First-principles data

According to DFT-r2SCAN, a free-standing 1.13 nm thick (11-20) film of MoP [P-6m2] (7 atomic layers, with 5.6 O atoms/nm² adsorbed in an ordered layer on the top face) (remark: magnetic here, unlike the bulk, perhaps spuriously; functionals differ widely on its moments) has a N(EF) per atom of the conductor of 0.378 states/(eV atom).

According to RPBE on rescaled r2SCAN geometries, a freestanding (112) thin film (t = 0.81 nm) of Pt2Si [I4/mmm] (4-layer slab) has a Fermi-level DOS per atom of 0.377 states/(eV atom).

At the RPBE on rescaled r2SCAN geometries level, a free-standing 0.44 nm diameter [10-10] nanowire of Pt2Al3 [P-3m1] (7 atoms per repeat, as Al4Pt3) (remark: partly reconstructed from the ideal cut) shows a smeared DOS at EF (Fermi level inside the gap) of 0.0255 states/(eV atom).

At the DFT-r2SCAN level, a freestanding (110) thin film (t = 3.95 nm) of OsSi [Pm-3m] (19-layer slab) shows a Fermi-level DOS per atom of 0.201 states/(eV atom).

According to PBEsol on rescaled r2SCAN geometries, a freestanding (101) thin film (t = 0.83 nm) of Al3Zr [I4/mmm] (D0_23 structure, 17-layer slab, both surfaces Al-terminated, cut plane 0.49 Å above the next Al layer) has a Fermi-level DOS per atom of 0.637 states/(eV atom).

At the r2SCAN on PBEsol geometries level, non-crystalline Co35Al65 (liquid-quenched, initial magnetic moments all aligned) (remark: this functional tends to overestimate metals' moments; a learned potential made the glass) shows a DOS(EF) of 0.40 states/(eV atom).